Formula; Space group; System; Method; Mean electronic relative permittivity; Long-wavelength refractive index (mean over directions)
Cd1 Mg2 Se1 Te2; Cmc2_1, orthorhombic; -; r2SCAN; 5.365; 2.316
Na2 S1 Sc1 Se3 Y1; Pm, monoclinic; -; r2SCAN; 5.647; 2.376
Ca4Si2Se7S; Pm; +1.6% biaxial strain in the (100) plane; r2SCAN; 5.276; 2.297
YNbO4; P2/c; -; r2SCAN+D3(BJ); 4.562; 2.136